Computed values

- Zn2CuPt3Mg3 [P-62m]: DFT (r2SCAN) NN Mg–Cu separation 2.57 Å, NN Mg–Zn separation 2.62 Å, NN Pt–Cu separation 2.72 Å
- Hf5Sc3P8 [R-3m]: DFT (r2SCAN) NN Hf–P separation 2.62 Å, NN Sc–P separation 2.63 Å
- ZrZn22 [Fd-3m]: DFT (r2SCAN) distance between nearest zinc atoms 2.47 Å, NN Zr–Zn separation 2.98 Å
- calcium peroxide [Cmcm]: DFT (r2SCAN) distance between nearest oxygen atoms 1.50 Å, NN Ca–O separation 2.37 Å
- GaMgKF6 [Imma]: DFT (r2SCAN) NN Ga–F separation 1.87 Å, NN Mg–F separation 1.93 Å, NN K–F separation 2.70 Å
- CuCoZr [Cmcm]: DFT (r2SCAN) NN Co–Cu separation 2.48 Å, distance between nearest copper atoms 2.48 Å, NN Zr–Co separation 2.64 Å
- Mn4MoTi5 [P4/mmm]: DFT (r2SCAN) NN Ti–Mn separation 2.66 Å, NN Ti–Mo separation 2.69 Å
- K3PS3 [P213]: r2SCAN+rVV10 NN P–S separation 2.14 Å, NN K–S separation 3.10 Å